formula  space group  experiment  method  theoretical lowest direct bandgap [eV]
Cu2CdSiS4  C2/m  Cu2CdSiS4 (orthorhombic, Pmn21): band gap 2.45 eV  hybrid DFT (HSE06)  2.32